First-principles data

crystal & symmetry & system & functional & remark & result \\
\hline
Y substituting for Hf in free-standing monolayer 1T-HfS2 & - & - & HSE & depends on the cell's size; such values missed their lab check & (+1/0) defect level above the top of the valence band 0.18 eV; (+1/0) defect level below the bottom of the conduction band 2.00 eV; CTL (+1/0) w.r.t. vacuum -6.88 eV \\
vapor-phase oxidative addition (OA) step Pt(CH2CHCH2)2 + H2 → PtH2(CH2CHCH2)2 & - & - & transition-state theory with Eckart tunneling on ωB97M-V//ωB97X-D3(BJ) & this method missed its lab check on rates; may be far slower at low pressure & log10(k∞/cm³ molecule⁻¹ s⁻¹) at 100 °C -22.6; log10(k∞/cm³ molecule⁻¹ s⁻¹) at 200 °C -20.3; log10(k∞/cm³ molecule⁻¹ s⁻¹) at 300 °C -18.8; log10(k∞/cm³ molecule⁻¹ s⁻¹) at 400 °C -17.7 \\
ferroelectric orthorhombic ZrO2 & - & K_Zr & r²SCAN & this charge state isn't settled & m_loc(K), q = 0, PAW-sphere projection 0.01 μB \\
corundum (Al2O3) & - & Ni_i, charge-state-specific ground-state geometry & r²SCAN & the supercell may bias an open shell's anisotropy; not checked against measurements & change in formation energy per unit tensile biaxial strain in the (001) plane for charge state +2 with the Fermi level at the valence band maximum 19 meV/%; strain coefficient of the formation energy for uniaxial stress along [100], tension positive, charge state q = +2, EF = VBM 7 meV/% \\
the aqueous equilibrium [MnCl3(H2O)2]⁻ + Cl⁻ ⇌ [MnCl4]²⁻ + 2 H2O & - & - & ωB97M-V/SMD//B3LYP-D4 with no outer waters & this method missed its lab check; the method's mean absolute error on like measurements is 8.1 log units & base-10 logarithm of the binding constant K at 25 °C 5.8; standard Gibbs free energy of reaction at 25 °C -33.4 kJ mol⁻¹ \\
MoO2Cl2 on clean Cu(100) & - & molecular adsorption, coverage 0.99 nm⁻² & r2SCAN+rVV10 & at best metastable, as a reacted form is lower in r2SCAN+rVV10 & deformation energy of the surface 0.16 eV; ΔE_def of the adsorbate 2.35 eV; adsorbate-surface interaction energy E_int at the adsorbed geometry -4.61 eV; nonlocal vdW term of the adsorption energy -0.54 eV; change in zero-point energy upon adsorption 0.00 eV; largest harmonic wavenumber of the adsorbed species 852 cm^-1 \\
transition state for B diffusion into Rh(111) & - & B areal density 1.8 nm⁻², path endpoints: lowest-energy subsurface sites ≤ 2.15 Å and 2.15–4.3 Å deep & rev-vdW-DF2 & - & maximum displacement of the host atoms 0.30 Å; elastic strain energy stored in the host lattice 1.81 eV \\
amorphous In-Ga-Zn oxide (In:Ga:Zn = 5:1:3) & - & Ga atom (bonded to 4 O; 2.88 Å from the defect) at an O vacancy holding two H (charge +2; as one H on metal and a hydroxyl; the missing O was bonded to 2 In and 1 Zn; nearest metals In at 2.0 Å, In at 2.1 Å, Zn at 2.3 Å, In at 3.2 Å and Zn at 3.3 Å) & HSE06 on r2SCAN geometries & such values missed their lab check; a learned potential made the glass & ⁷¹Ga quadrupole coupling C_Q (eQV_zz/h) 18.4 MHz \\
Ti & P63/mmc & I2 stacking fault on (0001) & r²SCAN & not checked against measurements & fault energy per unit area 343 mJ/m²; unrelaxed fault energy 349 mJ/m² \\
orthorhombic Pbca (antipolar) HfO2 doped with Si at a 6.25% cation-site fraction and made O-deficient by uncompensated vacancies on 3.12% of O sites & - & fully relaxed, single Hf30Si2O62 SQS & r2SCAN+rVV10 & not checked against measurements & energy difference from the polar Pca2_1 phase, E − E(Pca2_1) 4.1 meV per formula unit \\
2H-AlN & - & As_N, charge 0, atom: Al with 3 N at 1.87 to 1.88 Å and 1 As at 2.23 Å, 2.2 Å from the defect & HSE06 ΔSCF on r2SCAN geometries & such values missed their lab check, which had only other elements & change in aluminum 2p binding energy from its perfect-crystal value -0.48 eV \\
wurtzite GaN doped with 16.7% B on the cation sites & - & (0001)-oriented film at -1% epitaxial strain, biaxial, one Ga40B8N48 special quasirandom structure, uniform switching through the hexagonal layered (h-BN-type) phase & GGA-PBEsol & not checked against measurements & ferroelectric switching barrier 431.9 meV per formula unit; ΔE between final and initial polarization states, E_final − E_initial, with dopants kept on their original sites 4.0 meV per formula unit \\
V2AlC MAX phase & - & - & r2SCAN + Boltzmann transport with electron-phonon scattering & this method missed its lab check & phonon-limited electrical resistivity along a at 295 K 13.9 micro-ohm cm; phonon-limited electrical resistivity along c at 295 K 60.8 micro-ohm cm; 295 K lattice-scattering resistivity ρph (harmonic mean over the three principal axes) 18.7 micro-ohm cm; phonon-limited electron mean free path at 295 K, calculated as ρλ divided by the phonon-limited resistivity 5.94 nm \\
amorphous In-Ga-Zn oxide (In:Ga:Zn = 4:2:3) & - & O atom (bonded to 2 In, 1 Ga and 1 Zn; 3.57 Å from the defect) at interstitial H (charge -1; as a hydroxyl; nearest metals In at 2.4 Å, In at 2.5 Å, Ga at 2.9 Å, Ga at 2.9 Å and In at 3.1 Å) & LAK on r2SCAN geometries & such values missed their lab check; a learned potential made the glass; it may ionize in a larger cell; metals trap two of the electrons, and in HSE06 such forms are almost never as stable as charge +1; includes a lasting rearrangement of the glass & ¹⁷O quadrupolar coupling constant C_Q 3.15 MHz \\
Ag & Fm-3m & substrate-free layer, 0.73 nm thick, parallel to the (110) plane, 5 monolayers & RPBE on rescaled r2SCAN geometries & this method missed its lab check on elements' work functions & work function 3.99 eV \\
two-atom system of uncharged F and Cu in free space & - & state: lowest found, energy reference: free atoms & scalar-relativistic r2SCAN & not checked against measurements & interatomic potential energy U(r) at r = 1 Å 29.17 eV; interatomic potential energy U(r) at r = 1.1 Å 14.64 eV; interatomic potential energy U(r) at r = 1.2 Å 5.938 eV; interatomic potential energy U(r) at r = 1.3 Å 0.885 eV; interatomic potential energy U(r) at r = 1.4 Å -1.935 eV; interatomic potential energy U(r) at r = 1.5 Å -3.411 eV \\
beta-Si3N4 & P63/m & interstitial Au, charge 0, spin 1/2, about C3h symmetry, nucleus: Si with 4 N at 1.73 to 1.74 Å, 3.96 Å from the atom with the most spin, mean of 6 alike & PBEsol on HSE06 geometries & - & ∫(ρ↑ − ρ↓) dV over the atom's Voronoi cell 0.003 electrons \\
gas-phase reaction CuCp(PF3) → CuCp + PF3 & - & - & a collision-limit estimate on CCSD(T)//PBE0-D3(BJ) & not checked against measurements & log₁₀ of the upper-bound high-pressure-limit rate coefficient in s⁻¹ at 200 °C -2.5; log₁₀ of the upper-bound high-pressure-limit rate coefficient in s⁻¹ at 300 °C 1.3; log₁₀ of the upper-bound high-pressure-limit rate coefficient in s⁻¹ at 400 °C 3.9 \\
SiH2F2(ads) → SiH2F(ads) + F(ads) on Ni-terminated δ-Ni2Si(100) (axes b < a < c) & - & - & RPBE//rev-vdW-DF2 & it probably has a faster way to split & activation energy (Ea) relative to the adsorbed reactant state 1.11 eV; transition-state level on the energy profile, with the gas-phase reactant as zero -0.03 eV \\
Ruddlesden-Popper-type Sr2TiO4 with 2 La and 2 Sc substituting for Sr and Ti, respectively, per 4 formula units & - & lowest arrangement found, stress-free, space group Pc, the ideal Ruddlesden-Popper cell's axes a ≤ b, single domain at 0 K and fixed strain & LDA & the same calculation in r2SCAN+rVV10 missed its lab check & lowest principal static dielectric constant 19.1; middle eigenvalue of the static dielectric tensor 26.0; largest principal component of the total (electronic + ionic) static dielectric tensor 30.6 \\
gas-phase dissociation MoO(Me-amd)2 → Mo(Me-amd)2 + O & - & Me-amd: N,N'-dimethylacetamidinato & PBE0-D3(BJ)//ωB97X-D3(BJ) & not checked against measurements & D_0 6.73 eV \\
gas-phase reaction SiH3Et → SiH3 + Et & - & - & a collision-limit estimate on r2SCAN-D4//PBE0-D3(BJ) & not checked against measurements & log₁₀ of the upper-bound high-pressure-limit rate coefficient in s⁻¹ at 200 °C -16.2; log₁₀ of the upper-bound high-pressure-limit rate coefficient in s⁻¹ at 300 °C -10.1; log₁₀ of the upper-bound high-pressure-limit rate coefficient in s⁻¹ at 400 °C -5.8 \\
HF* → F* + H* on CO-precovered Ru(0001) (3.9 CO/nm²) & - & in-plane cell area 1.02 nm² & RPBE//rev-vdW-DF2 & not checked against measurements & ΔE_rxn (species adsorbed separately) -0.57 eV \\
bare amorphous InGaZnO4 & - & C atom (bonded to 2 C and N) of intact adsorbed aniline, coverage 0.86 per nm² & PBEsol ΔSCF on r2SCAN+rVV10 geometries & not checked against measurements; one small patch, and a learned potential made the glass & C 1s binding energy minus that of C attached to N and 2 C in gas-phase C₆H₅NH₂ 0.64 eV \\